First-principles data

Compound; Symmetry; Case; Method; Remark; Result
CaMgGe; F-43m; -; GGA-PBE; -; ΔHf -0.50 eV atom⁻¹
ZrSnSe2Te2; Pm; sheet, 2 layers; PBE+D3(BJ); -; "average nearest-neighbor distance ⟨dNN⟩ 2.756 Å; thickness between the outermost atoms 9.951 Å; mean layer spacing 6.500 Å"
Cs1 Hg2; #227; Sn_Hg defect, 6.25% Sn substitution; GGA-PBEsol; doubtful; electronic density of states near the Fermi level (within about 0.4 eV) 0.556 states/eV per atom
Hf1 O8 Si2 Zr1; #119; -; GGA-PBEsol; -; cell volume per atom 10.9 A^3/atom
Au1 Cu1 Sn2; #187; -; MACE-MPA-0 (machine-learned potential); -; cell volume per atom 21.6 A^3/atom
InAlN2; -; (11-20) film, about 8 Å thick (on the ordered crystal's own axes), with Ga for the outermost In; GGA-PBE; -; E_vac − E_CBM 4.10 eV
C1 Ge3 Si7 Sn3; #8; -; GGA-PBEsol; -; electronic density of states near the Fermi level (within about 0.4 eV) 0.067 states/eV per atom
Fe2NiO3; I4/mmm; (001) surface, 19.5 Å film; GGA-PBE; doubtful; magnetic moment per atom 1.46 Bohr magnetons per atom
Cl4 N4 Sn1 Ti1 Zr2; #42; freestanding sheet, 2 ML; r2SCAN+D3(BJ); -; ionization potential 6.83 eV
ordered Mg0.5Zn0.5Cl2; #12; Ga_Zn defect, 16.7% Ga substitution; PBE+D3(BJ); -; "lattice constant a 11.88 Å; b-axis lattice constant 3.602 Å; c-axis lattice parameter 6.234 Å; mean distance between the dopant and its 6 nearest neighbours 2.591 Å; ΔV_atom/V_atom 1.185 %"
La2 Ni1 Si3; #187; -; GGA-PBE; -; electronic density of states near the Fermi level (within about 0.4 eV) 0.700 states/eV per atom
Al2 C1 N1 Ti4; #164; neutral C_N defect, calculated in a cell of 32 atoms; GGA-PBE; -; electronic density of states near the Fermi level (within about 0.4 eV) 0.429 states/eV per atom